DFT-HSE06 run on cubic NbBaO₃, Al on the Nb site, 1 out of 7 finished: ΔE_sub = -1.0 eV
DFT-PBEsol run on Y₃Se₂ in P3̄m1, Te on the Se site, 1 out of 14 finished: ΔE_sub = 1.2 eV
r2SCAN+rVV10 run on ilmenite-type ZnSiO3 in R-3, Ge substituting for Zn, 1 in 8 finished: ΔE_sub = 2.9 eV
DFT-PBEsol run on Pt2Si in P31m, Li substituting for Si (9-fold site), 1 in 9 finished: ΔE_sub = 1.3 eV